First-principles data

AlF3 (Im-3) was studied in DFT-r2SCAN, where its shortest Al–F bond length equals 1.80 Å.
tetragonal La4Pd12P (I4mm) was studied in DFT-r2SCAN, where its average volume of lanthanum atoms by Bader partitioning equals 18.9 Å³, its average volume of palladium atoms by Bader partitioning equals 18.7 Å³ and its average volume of phosphorus atoms by Bader partitioning equals 14.6 Å³.